Q: What does r2SCAN+rVV10 give for La6Ga11TaO28 (space group C2, monoclinic)?
A: The net magnetization is 0.0 μ_B/atom.

Q: What does r2SCAN+rVV10 give for Sc2Rh3Au3 (space group P4mm, tetragonal)?
A: The ρ is 12.85 g/cm3, the E_compound − E_competing phases is 9 meV per atom, the cohesive energy Ec is 5.36 eV atom⁻¹ and the density of states at the Fermi level is 0.73 per eV per atom.